With N12-SX, we obtain for the (1 0 0) face of RbO4Br [Pnma] (film thickness 9.4 Å) a VBM depth below vacuum of 8.44 eV.